Simulation summary

With GGA-PBEsol, we obtain for SmO (space group Fm3̄m) a near-Fermi-level density of states (DOS, window half-width ≈ 0.2 eV) of 3.555 states/eV per atom, an average band velocity magnitude at E_F of 0.626 10⁵ m/s, a spin polarisation in the vicinity of the Fermi level of 95.41 %, a Hill shear modulus of 75.37 GPa, a VRH Young's modulus of 187.8 GPa and an elastic modulus C11 of 266.4 GPa. Calculations on white tin (Sn) with PBE+D3(BJ) yield a near-Fermi-level density of states (DOS, window half-width ≈ 0.2 eV) of 0.482 states/eV per atom and an average band velocity magnitude at E_F of 12.71 10⁵ m/s. Calculations on Ni₂Ge (space group P6₃/mmc) with GGA-PBEsol yield a near-Fermi-level density of states (DOS, window half-width ≈ 0.2 eV) of 0.642 states/eV per atom. With GGA-PBE, we obtain for W₂Mo (space group Fmmm) (-1.5% uniaxial strain parallel to [100]) a near-Fermi-level density of states (DOS, window half-width ≈ 0.2 eV) of 0.525 states/eV per atom, a strain energy of 4.578 meV/atom and a σ_uniaxial (tensile > 0) of -6.110 GPa.